Simulation summary

Compound & Symmetry & System & Functional & Remark & Result \\
\hline
Al$_{5}$BN$_{6}$ & R3, rhombohedral & $\mathrm{Ge_{B}}$, 1-in-4 replacement & DFT (LDA) & - & net spin moment of the cell 1 μB; largest spin moment on one atom 0.452 μB \\
lithium chromium oxide (Li$_{3}$CrO$_{4}$) & Pmn2$_{1}$, orthorhombic & $\mathrm{F_{O}}$ (site 2 of 3), with 6.25% fluorine & DFT (LDA) & doubtful & net spin moment of the cell 5 μB \\
SiSSe & P3m1 & Al substituting for Si, 1 in 9 & PBE+D3 & doubtful: the moment doesn't fit the electron count, so bands are partly filled on this k-mesh & net spin moment of the cell 0.776 μB; largest spin moment on one atom 0.116 μB \\
AlPO$_{4}$ & I$\bar{4}$, tetragonal & neutral $\mathrm{Al_{P}}$, (001)-oriented, in-plane biaxial strain of -1%, supercell size 30 atoms & DFT-r2SCAN & - & net spin moment of the cell 2 μB; largest spin moment on one atom 0.394 μB \\
ordered Mg$_{0.5}$Zn$_{0.5}$O & P3m1, trigonal & neutral $\mathrm{V_{Mg}}$ (site 1 of 3), 36 atoms per supercell & PW91 & doubtful: the moment doesn't fit the electron count, so bands are partly filled on this k-mesh & net spin moment of the cell 1.835 μB; largest spin moment on one atom 0.395 μB \\
Cd$_{2}$Zn$_{3}$S$_{4}$Se & Cm, monoclinic & neutral $\mathrm{V_{Cd}}$ (site 2 of 2), 30 atoms per supercell & vdW-DF & doubtful: the moment doesn't fit the electron count, so bands are partly filled on this k-mesh & net spin moment of the cell 1.181 μB; largest spin moment on one atom 0.273 μB \\
tetragonal Li₃BN₂ & P4₂/mnm & zinc at the boron position, 1 out of 4 & vdW-DF & doubtful: the moment doesn't fit the electron count, so bands are partly filled on this k-mesh & net spin moment of the cell 0.873 μB; largest spin moment on one atom 0.306 μB \\
ordered GaTe$_{0.5}$Se$_{0.5}$ & P6$_{3}$mc, hexagonal & $\mathrm{As_{Se}}$, 1-in-8 replacement & PBE+D3(BJ) & doubtful: the moment doesn't fit the electron count, so bands are partly filled on this k-mesh & net spin moment of the cell 0.555 μB; largest spin moment on one atom 0.049 μB \\
CaFCl & - & neutral $\mathrm{V_{Ca}}$ (next to 6 Cl) in a sheet, 36 atoms per supercell & DFT-PBE & doubtful & net spin moment of the cell 0.454 μB; largest spin moment on one atom 0.227 μB \\
Mg$_{2}$SnSiN$_{4}$ & I$\bar{4}$, tetragonal & neutral $\mathrm{V_{Mg}}$ (site 1 of 2), 32 atoms per supercell & revPBE & - & net spin moment of the cell 2 μB; largest spin moment on one atom 0.484 μB \\
indium yttrium aluminum nitride (InYAl$_{2}$N$_{4}$) & P$\bar{4}$2m, tetragonal & $\mathrm{C_{N}}$, with 6.25% carbon & DFT-PBE & - & net spin moment of the cell 1 μB; largest spin moment on one atom 0.553 μB \\
nickel oxide (NiO) & R$\bar{3}$m, rhombohedral & $\mathrm{Sb_{Ni}}$, 1-in-14 replacement & DFT-r2SCAN & doubtful: the moment doesn't fit the electron count, so bands are partly filled on this k-mesh & net spin moment of the cell 2.078 μB; largest spin moment on one atom 1.565 μB \\
rutile SnO2 & P42/mnm & P substituting for O, 1 in 16 & DFT-PBEsol & - & net spin moment of the cell 0.926 μB; largest spin moment on one atom 0.381 μB \\
vanadium fluoride (VF$_{3}$) & R$\bar{3}$c, rhombohedral & $\mathrm{Hf_{V}}$, with 25% hafnium & DFT-PBE & - & net spin moment of the cell 7 μB; largest spin moment on one atom 2.175 μB \\
TiSn$_{2}$S$_{4}$Se$_{2}$ & P3m1, trigonal & neutral $\mathrm{Ti_{i}}$, 36 atoms per supercell & rev-vdW-DF2 & doubtful: the moment doesn't fit the electron count, so bands are partly filled on this k-mesh & net spin moment of the cell 0.626 μB; largest spin moment on one atom 0.144 μB \\
Sc2BiO4Cl & P4/mmm & P substituting for O, 25% P & DFT-PBEsol & doubtful & net spin moment of the cell 0.500 μB; largest spin moment on one atom 0.160 μB \\
lithium zirconium molybdenum oxide (Li$_{2}$ZrMoO$_{6}$) & R3, rhombohedral & neutral $\mathrm{Mo_{Zr}}$, 40 atoms per supercell & DFT-PBE & - & net spin moment of the cell 2 μB \\
ordered Ge$_{1.5}$Si$_{1.5}$N$_{4}$ & C2, monoclinic & $\mathrm{O_{N}}$ (site 2 of 4), 1-in-16 replacement & DFT-PBE & - & net spin moment of the cell 1 μB; largest spin moment on one atom 0.645 μB \\
BaTiO3 & Amm2 & neutral O vacancy (next to 1 Ti), 30-atom cell & DFT-PBE & doubtful: the moment doesn't fit the electron count, so bands are partly filled on this k-mesh & net spin moment of the cell 1.205 μB; largest spin moment on one atom 0.114 μB \\
rock-salt CsBr & Fm$\bar{3}$m, cubic & neutral $\mathrm{V_{Cs}}$, 32 atoms per supercell & DFT-PBEsol & - & net spin moment of the cell 0.977 μB; largest spin moment on one atom 0.091 μB \\
HfZrSi$_{2}$O$_{8}$ & I$\bar{4}$, tetragonal & $\mathrm{Ga_{Si}}$ (site 1 of 2), 1-in-4 replacement & DFT-PBE & - & net spin moment of the cell 1 μB; largest spin moment on one atom 0.091 μB \\
Rb$_{2}$K$_{2}$OBr$_{2}$ & Imm2, orthorhombic & $\mathrm{Ba_{K}}$ (6-fold site), with 25% barium & DFT-PBEsol & doubtful & net spin moment of the cell 0.009 μB; largest spin moment on one atom 0.000 μB \\
GeSi$_{2}$N$_{4}$ & Pm, monoclinic & neutral $\mathrm{V_{Ge}}$ (site 1 of 2), 28 atoms per supercell & DFT-PBE & - & net spin moment of the cell 4 μB; largest spin moment on one atom 0.696 μB \\
cubic ScN & - & neutral $\mathrm{V_{Sc}}$, 32 atoms per supercell & DFT-PBE & - & net spin moment of the cell 1.002 μB; largest spin moment on one atom 0.083 μB \\
BaPt2S3 & P41212 & neutral Pt vacancy, 24-atom cell & DFT-PBE & doubtful: the moment doesn't fit the electron count, so bands are partly filled on this k-mesh & net spin moment of the cell 1.463 μB; largest spin moment on one atom 0.247 μB \\
ordered In$_{0.5}$Ga$_{0.5}$N & P3m1, trigonal & neutral $\mathrm{V_{In}}$, 36 atoms per supercell & DFT-PBE & - & net spin moment of the cell 3 μB; largest spin moment on one atom 0.730 μB \\
copper manganese oxide (CuMnO$_{2}$) & P$\bar{1}$, triclinic & $\mathrm{Ag_{Cu}}$, 1-in-8 replacement & DFT-PBEsol & - & net spin moment of the cell 0.000 μB; largest spin moment on one atom 3.025 μB \\
fluorite-type SrCl$_{2}$ & Fm$\bar{3}$m, cubic & $\mathrm{Se_{Cl}}$, with 25% selenium & WC & - & net spin moment of the cell 1 μB; largest spin moment on one atom 0.584 μB \\
Ruddlesden–Popper Ba$_{3}$Zr$_{2}$O$_{7}$ & - & $\mathrm{As_{O}}$ (site 2 of 3), with 14.3% arsenic & DFT-PBE & doubtful & net spin moment of the cell 0.014 μB; largest spin moment on one atom 0.006 μB \\
lithium tantalum niobium oxide (Li$_{2}$TaNbO$_{6}$) & R3, rhombohedral & neutral $\mathrm{H_{i}}$, 40 atoms per supercell & DFT-PBE & - & net spin moment of the cell 1 μB; largest spin moment on one atom 0.269 μB \\
InGaSeTe & P$\bar{6}$m2, hexagonal & $\mathrm{Bi_{Se}}$, with 25% bismuth & HSE06+D3(BJ) & doubtful & net spin moment of the cell 0.000 μB; largest spin moment on one atom 0.000 μB \\
copper iodide (CuI) & P3m1, trigonal & $\mathrm{Te_{I}}$ (site 3 of 6), with 5.56% tellurium & PBE+D3(BJ) & doubtful: the moment doesn't fit the electron count, so bands are partly filled on this k-mesh & net spin moment of the cell 0.555 μB; largest spin moment on one atom 0.065 μB \\